- amorphous phase of In-Ga-Zn-O with 2:3:1 cation stoichiometry, O atom (neighbours Ga at 1.91 Å (which has 5 O), Ga at 1.92 Å (6 O), Ga at 1.96 Å (6 O)), quenched, defect-free, sample ID 4, 1 eV broadening applied, energy calibrant: measured ZnO peak: r2SCAN with a full core hole (remark: not checked against measurements; a learned potential made the glass) oxygen K-edge photoabsorption cross section at peak 1 of 3 1.24 Mb, absolute height of the 2nd of 3 peaks in the oxygen K-edge absorption spectrum 1.14 Mb, absolute height of the 3rd of 3 oxygen K-edge absorption peaks 0.82 Mb
- amorphous Ga-Zn oxide (Ga:Zn = 5:1), O atom (of a hydroxyl; neighbours Ga at 2.03 Å (which has 4 O), Ga at 2.10 Å (5 O), Zn at 2.36 Å (5 O); H at 0.981 Å; 0.98 Å from the defect) at interstitial H (charge +1; as a hydroxyl; nearest metals Ga at 2.4 Å, Ga at 2.4 Å, Ga at 2.5 Å, Ga at 2.9 Å and Zn at 3.1 Å), 1 eV broadening, energy scale calibrated to ZnO's measured peak: r2SCAN with a full core hole (remark: not checked against measurements; a learned potential made the glass) oxygen K-edge photoabsorption cross section at peak 1 of 3 1.07 Mb, absolute height of the 2nd of 3 peaks in the oxygen K-edge absorption spectrum 1.06 Mb, absolute height of the 3rd of 3 oxygen K-edge absorption peaks 1.04 Mb
- InGaZnO₄ (amorphous, low density, 5.24 g/cm³), O atom (neighbours Ga at 1.81 Å (which has 4 O), Zn at 1.87 Å (3 O), Zn at 1.98 Å (4 O)), quenched, defect-free, sample ID 6, 1 eV broadening applied, energy calibrant: measured ZnO peak: r2SCAN with half a core hole (remark: not checked against measurements; a learned potential made the glass) O K-edge XANES peak cross-section (only peak) 1.41 Mb
- amorphous indium-gallium oxide (1:5 In:Ga), O atom (neighbours Ga at 1.87 Å (which has 4 O), Ga at 1.88 Å (5 O), Ga at 1.91 Å (5 O)), quenched, defect-free, sample ID 7, 1 eV broadening applied, energy calibrant: measured ZnO peak: r2SCAN with half a core hole (remark: not checked against measurements; a learned potential made the glass) oxygen K-edge photoabsorption cross section at peak 1 of 3 1.03 Mb, absolute height of the 2nd of 3 peaks in the oxygen K-edge absorption spectrum 1.01 Mb, absolute height of the 3rd of 3 oxygen K-edge absorption peaks 0.95 Mb
- amorphous indium-zinc oxide (1:1 In:Zn), O atom (neighbours Zn at 1.89 Å (which has 4 O), Zn at 1.96 Å (5 O), In at 2.06 Å (5 O)), quenched, defect-free, sample ID 5, 1 eV broadening applied, energy calibrant: measured ZnO peak: LAK with a full core hole on r2SCAN geometries (remark: not checked against measurements; a learned potential made the glass) oxygen K-edge photoabsorption cross section at peak 1 of 4 0.78 Mb, absolute height of the 2nd of 4 peaks in the oxygen K-edge absorption spectrum 0.90 Mb, absolute height of the 3rd of 4 oxygen K-edge absorption peaks 0.46 Mb, O K-edge absorption cross section at the 4th of 4 peaks 0.48 Mb
- In₂O₃ with an amorphous structure, O atom (neighbours In at 2.06 Å (which has 5 O), In at 2.07 Å (5 O), In at 2.07 Å (6 O); 2.51 Å from the defect) at an O vacancy (charge 0; the missing O was bonded to 4 In; nearest metals In at 1.9 Å, In at 2.0 Å, In at 2.4 Å, In at 2.5 Å and In at 3.6 Å), spectral broadening 1 eV, measured ZnO peak used as the energy calibration standard: LAK with a full core hole on r2SCAN geometries (remark: not checked against measurements; a learned potential made the glass; it may ionize in a larger cell) oxygen K-edge photoabsorption cross section at peak 1 of 4 0.82 Mb, absolute height of the 2nd of 4 peaks in the oxygen K-edge absorption spectrum 0.72 Mb, absolute height of the 3rd of 4 oxygen K-edge absorption peaks 0.69 Mb, O K-edge absorption cross section at the 4th of 4 peaks 0.33 Mb
- amorphous indium-zinc oxide (2:1 In:Zn), O atom (neighbours Zn at 2.05 Å (which has 4 O), In at 2.14 Å (5 O), In at 2.23 Å (6 O), In at 2.25 Å (5 O)), quenched, defect-free, sample ID 2, 1 eV broadening applied, energy calibrant: measured ZnO peak: LAK with a full core hole on r2SCAN geometries (remark: not checked against measurements; a learned potential made the glass) O K-edge XANES peak cross-section (only peak) 1.07 Mb
- amorphous In-Ga oxide (In:Ga = 2:1), O atom (neighbours Ga at 1.84 Å (which has 4 O), In at 2.14 Å (5 O), In at 2.15 Å (6 O)), defect-free, quenched sample 6, 1 eV broadening, energy scale calibrated to ZnO's measured peak: r2SCAN with a full core hole (remark: not checked against measurements; a learned potential made the glass) oxygen K-edge photoabsorption cross section at peak 1 of 4 1.02 Mb, absolute height of the 2nd of 4 peaks in the oxygen K-edge absorption spectrum 0.65 Mb, absolute height of the 3rd of 4 oxygen K-edge absorption peaks 0.69 Mb, O K-edge absorption cross section at the 4th of 4 peaks 0.37 Mb
- amorphous gallium-zinc oxide (1:2 Ga:Zn), O atom (neighbours Zn at 1.93 Å (which has 4 O), Zn at 2.01 Å (4 O), Zn at 2.03 Å (4 O), Zn at 2.27 Å (4 O)), quenched, defect-free, sample ID 1, 1 eV broadening applied, energy calibrant: measured ZnO peak: r2SCAN with a full core hole (remark: not checked against measurements; a learned potential made the glass) oxygen K-edge photoabsorption cross section at peak 1 of 2 1.06 Mb, absolute height of the 2nd of 2 peaks in the oxygen K-edge absorption spectrum 0.88 Mb
- amorphous Ga-Zn oxide (Ga:Zn = 1:1), O atom (neighbours Ga at 1.85 Å (which has 4 O), Zn at 1.92 Å (4 O), Zn at 2.02 Å (4 O)), defect-free, quenched sample 5, 1 eV broadening, energy scale calibrated to ZnO's measured peak: LAK with a full core hole on r2SCAN geometries (remark: not checked against measurements; a learned potential made the glass) oxygen K-edge photoabsorption cross section at peak 1 of 4 0.83 Mb, absolute height of the 2nd of 4 peaks in the oxygen K-edge absorption spectrum 1.10 Mb, absolute height of the 3rd of 4 oxygen K-edge absorption peaks 0.37 Mb, O K-edge absorption cross section at the 4th of 4 peaks 0.37 Mb
- amorphous gallium-zinc oxide (2:1 Ga:Zn), O atom (neighbours Ga at 1.84 Å (which has 4 O), Ga at 1.85 Å (4 O), Ga at 2.00 Å (5 O)), quenched, defect-free, sample ID 8, 1 eV broadening applied, energy calibrant: measured ZnO peak: r2SCAN with half a core hole (remark: not checked against measurements; a learned potential made the glass) oxygen K-edge photoabsorption cross section at peak 1 of 3 1.14 Mb, absolute height of the 2nd of 3 peaks in the oxygen K-edge absorption spectrum 1.19 Mb, absolute height of the 3rd of 3 oxygen K-edge absorption peaks 0.47 Mb
- amorphous indium-gallium oxide (3:1 In:Ga), mean spectrum of 8 random O atoms, quenched, defect-free, sample ID 5, 1 eV broadening applied, energy calibrant: measured ZnO peak: LAK with a full core hole on r2SCAN geometries (remark: not checked against measurements; a learned potential made the glass) oxygen K-edge photoabsorption cross section at peak 1 of 2 1.00 Mb, absolute height of the 2nd of 2 peaks in the oxygen K-edge absorption spectrum 0.69 Mb
- amorphous phase of In-Ga-Zn-O with 5:1:3 cation stoichiometry, O atom (of a hydroxyl; neighbours Ga at 1.97 Å (which has 4 O), In at 2.16 Å (5 O), Zn at 2.35 Å (5 O); H at 0.994 Å; 0.99 Å from the defect) at interstitial H (charge +1; as a hydroxyl; nearest metals Ga at 2.3 Å, In at 2.5 Å, Ga at 2.8 Å, In at 2.9 Å and Zn at 3.0 Å), spectral broadening 1 eV, measured ZnO peak used as the energy calibration standard: r2SCAN with half a core hole (remark: not checked against measurements; a learned potential made the glass; includes a lasting rearrangement of the glass) oxygen K-edge photoabsorption cross section at peak 1 of 2 1.16 Mb, absolute height of the 2nd of 2 peaks in the oxygen K-edge absorption spectrum 1.19 Mb
- amorphous phase of In-Ga-Zn-O with 3:2:1 cation stoichiometry, O atom (neighbours Ga at 1.86 Å (which has 5 O), Ga at 1.90 Å (5 O), In at 2.27 Å (6 O)), quenched, defect-free, sample ID 8, 1 eV broadening applied, energy calibrant: measured ZnO peak: LAK with a full core hole on r2SCAN geometries (remark: not checked against measurements; a learned potential made the glass) oxygen K-edge photoabsorption cross section at peak 1 of 3 0.90 Mb, absolute height of the 2nd of 3 peaks in the oxygen K-edge absorption spectrum 0.75 Mb, absolute height of the 3rd of 3 oxygen K-edge absorption peaks 0.90 Mb
- amorphous phase of In-Ga-Zn-O with 2:1:2 cation stoichiometry, O atom (neighbours Zn at 1.95 Å (which has 4 O), Ga at 2.15 Å (5 O), In at 2.18 Å (6 O), In at 2.24 Å (6 O); 3.5 Å from the defect) at an O vacancy (charge 0; the missing O was bonded to 2 Ga and 1 Zn; nearest metals Ga at 1.3 Å, Zn at 1.9 Å, Ga at 2.7 Å, Zn at 2.8 Å and In at 3.4 Å), spectral broadening 1 eV, measured ZnO peak used as the energy calibration standard: LAK with a full core hole on r2SCAN geometries (remark: not checked against measurements; a learned potential made the glass; includes a lasting rearrangement of the glass) oxygen K-edge photoabsorption cross section at peak 1 of 3 1.07 Mb, absolute height of the 2nd of 3 peaks in the oxygen K-edge absorption spectrum 0.71 Mb, absolute height of the 3rd of 3 oxygen K-edge absorption peaks 0.63 Mb
- amorphous indium-gallium oxide (1:1 In:Ga), O atom (neighbours Ga at 1.87 Å (which has 4 O), Ga at 1.99 Å (5 O), In at 2.06 Å (4 O); 3.91 Å from the defect) at an O vacancy (charge 0; the missing O was bonded to 3 Ga; nearest metals Ga at 1.4 Å, Ga at 1.9 Å, Ga at 2.3 Å, In at 3.4 Å and Ga at 3.7 Å), spectral broadening 1 eV, measured ZnO peak used as the energy calibration standard: r2SCAN with a full core hole (remark: not checked against measurements; a learned potential made the glass) oxygen K-edge photoabsorption cross section at peak 1 of 5 1.01 Mb, absolute height of the 2nd of 5 peaks in the oxygen K-edge absorption spectrum 0.74 Mb, absolute height of the 3rd of 5 oxygen K-edge absorption peaks 0.69 Mb, O K-edge absorption cross section at the 4th of 5 peaks 0.77 Mb, O K-edge absorption cross section at the 5th of 5 peaks 0.51 Mb
- amorphous phase of In-Ga-Zn-O with 1:2:1 cation stoichiometry, O atom (neighbours Ga at 1.79 Å (which has 3 O), Ga at 1.87 Å (4 O), Zn at 2.01 Å (4 O); 3.62 Å from the defect) at an O vacancy (charge +2; the missing O was bonded to 1 In, 1 Ga and 1 Zn; nearest metals In at 2.1 Å, Zn at 2.3 Å, Ga at 2.6 Å, Ga at 3.7 Å and Ga at 3.9 Å), spectral broadening 1 eV, measured ZnO peak used as the energy calibration standard: LAK with a full core hole on r2SCAN geometries (remark: not checked against measurements; a learned potential made the glass) oxygen K-edge photoabsorption cross section at peak 1 of 2 0.98 Mb, absolute height of the 2nd of 2 peaks in the oxygen K-edge absorption spectrum 0.80 Mb
- amorphous phase of In-Ga-Zn-O with 2:1:3 cation stoichiometry, O atom (neighbours In at 2.04 Å (which has 4 O), In at 2.13 Å (5 O), In at 2.18 Å (6 O)), quenched, defect-free, sample ID 3, 1 eV broadening applied, energy calibrant: measured ZnO peak: LAK with a full core hole on r2SCAN geometries (remark: not checked against measurements; a learned potential made the glass) oxygen K-edge photoabsorption cross section at peak 1 of 3 0.66 Mb, absolute height of the 2nd of 3 peaks in the oxygen K-edge absorption spectrum 0.76 Mb, absolute height of the 3rd of 3 oxygen K-edge absorption peaks 0.81 Mb
- amorphous In-Ga-Zn oxide (In:Ga:Zn = 1:3:6), O atom (neighbours Ga at 1.86 Å (which has 4 O), Zn at 1.97 Å (5 O), Zn at 2.03 Å (4 O), Zn at 2.07 Å (4 O)), defect-free, quenched sample 6, 1 eV broadening, energy scale calibrated to ZnO's measured peak: r2SCAN with half a core hole (remark: not checked against measurements; a learned potential made the glass) O K-edge XANES peak cross-section (only peak) 1.50 Mb
- amorphous In-Ga-Zn oxide (In:Ga:Zn = 2:1:1), O atom (neighbours Ga at 1.88 Å (which has 4 O), Zn at 1.98 Å (4 O), Zn at 2.15 Å (5 O), In at 2.23 Å (6 O)), defect-free, quenched sample 8, 1 eV broadening, energy scale calibrated to ZnO's measured peak: r2SCAN with a full core hole (remark: not checked against measurements; a learned potential made the glass) oxygen K-edge photoabsorption cross section at peak 1 of 3 1.21 Mb, absolute height of the 2nd of 3 peaks in the oxygen K-edge absorption spectrum 1.01 Mb, absolute height of the 3rd of 3 oxygen K-edge absorption peaks 0.52 Mb
- amorphous phase of In-Ga-Zn-O with 1:1:2 cation stoichiometry, O atom (neighbours Ga at 1.78 Å (which has 4 O), In at 2.05 Å (5 O), Zn at 2.10 Å (5 O)), quenched, defect-free, sample ID 5, 1 eV broadening applied, energy calibrant: measured ZnO peak: LAK with a full core hole on r2SCAN geometries (remark: not checked against measurements; a learned potential made the glass) oxygen K-edge photoabsorption cross section at peak 1 of 3 0.75 Mb, absolute height of the 2nd of 3 peaks in the oxygen K-edge absorption spectrum 0.71 Mb, absolute height of the 3rd of 3 oxygen K-edge absorption peaks 0.51 Mb
- amorphous phase of In-Ga-Zn-O with 1:4:1 cation stoichiometry, O atom (neighbours Ga at 1.83 Å (which has 4 O), Ga at 1.89 Å (4 O), Ga at 1.92 Å (4 O); 2.22 Å from the defect) at an O vacancy (charge +2; the missing O was bonded to 3 Ga; nearest metals Ga at 2.0 Å, Ga at 2.1 Å, Ga at 2.2 Å, Ga at 2.9 Å and Ga at 3.5 Å), spectral broadening 1 eV, measured ZnO peak used as the energy calibration standard: r2SCAN with half a core hole (remark: not checked against measurements; a learned potential made the glass; includes a lasting rearrangement of the glass) oxygen K-edge photoabsorption cross section at peak 1 of 3 1.28 Mb, absolute height of the 2nd of 3 peaks in the oxygen K-edge absorption spectrum 0.96 Mb, absolute height of the 3rd of 3 oxygen K-edge absorption peaks 0.62 Mb
- amorphous gallium-zinc oxide (1:5 Ga:Zn), O atom (neighbours Zn at 1.83 Å (which has 3 O), Zn at 1.89 Å (5 O), Zn at 1.94 Å (4 O); 3.22 Å from the defect) at an O vacancy (charge +2; the missing O was bonded to 4 Zn; nearest metals Zn at 2.3 Å, Zn at 2.7 Å, Zn at 2.8 Å, Zn at 3.4 Å and Zn at 3.7 Å), spectral broadening 1 eV, measured ZnO peak used as the energy calibration standard: r2SCAN with a full core hole (remark: not checked against measurements; a learned potential made the glass) oxygen K-edge photoabsorption cross section at peak 1 of 3 0.89 Mb, absolute height of the 2nd of 3 peaks in the oxygen K-edge absorption spectrum 0.55 Mb, absolute height of the 3rd of 3 oxygen K-edge absorption peaks 0.43 Mb
- amorphous indium-zinc oxide (1:5 In:Zn), O atom (neighbours Zn at 1.88 Å (which has 4 O), Zn at 1.93 Å (4 O), In at 2.07 Å (5 O); 3.32 Å from the defect) at an O vacancy (charge 0; the missing O was bonded to 3 In; nearest metals In at 1.8 Å, In at 1.9 Å, In at 2.3 Å, Zn at 3.1 Å and Zn at 3.2 Å), spectral broadening 1 eV, measured ZnO peak used as the energy calibration standard: LAK with a full core hole on r2SCAN geometries (remark: not checked against measurements; a learned potential made the glass) oxygen K-edge photoabsorption cross section at peak 1 of 5 0.44 Mb, absolute height of the 2nd of 5 peaks in the oxygen K-edge absorption spectrum 0.79 Mb, absolute height of the 3rd of 5 oxygen K-edge absorption peaks 0.68 Mb, O K-edge absorption cross section at the 4th of 5 peaks 0.56 Mb, O K-edge absorption cross section at the 5th of 5 peaks 0.46 Mb